Calculated properties

At the r2SCAN shifted to the HSE06 gap level, Rh₂TlLi₃O₆ [#12] shows a n_∞ of 2.38, an ε_∞ of 5.68, a real refractive index (589 nm) of 2.52, a birefringence Δn at long wavelengths of 0.364, a birefringence at 589 nm of 0.460 and a V_d of 12.